Simulation summary

At the r2SCAN+rVV10 level, H adsorbed on clean NbN(100), coverage 20.6 nm⁻² (0.78 nm² cell) (remark: a rebuilt layer, which a real surface needn't reach; from a provisional projection) shows a mean ICOHP of the intact back bonds to Nb before the modification (lifted surface N bonded to 3 H of the added atoms) of -3.66 eV and a mean ICOHP of the intact back bonds to Nb after the modification (lifted surface N bonded to 3 H of the added atoms) of -2.75 eV.